Simulation summary

Q: What does DFT (PBEsol) give for ZrCuAl5 (P4/mmm)?
A: The lowest q = 0 optical phonon frequency ν_opt (minus sign if imaginary) is 133.2 cm-1, the ρph(300 K) in the ab plane is 28.37 μΩ cm, the phonon resistivity ρph parallel to c at T = 300 K is 34.48 μΩ cm, the electron-phonon coupling strength λ is 0.735 and the electron mean free path (EMFP) at 300 K is 4.461 nm.

Task: estimate the PET-OMAD-S (machine-learned potential) result for In8P7As (R3m).
Answer: enthalpy of formation -0.2 eV atom⁻¹